DFT results

ordered Mg0.5Zn0.5O (space group R-3m, No. 166), -1.6% (0001) biaxial strain
functional: PBE
remark: without LO-TO splitting
top zone-centre optical mode: 536 cm⁻¹